Calculated properties

Task: estimate the rev-vdW-DF2 result for the cyclic adsorbate cyclo[C(CH2CH3)(O)CHCHCHCH] on a Co(0001) slab.
Answer: shortest interfacial C–Co bond, adsorbate C to surface Co 2.03 Å, shortest interfacial O–Co bond, adsorbate O to surface Co 2.01 Å, longest C–C bond in the adsorbed species 1.55 Å and internal C-O bond length of the adsorbate 1.46 Å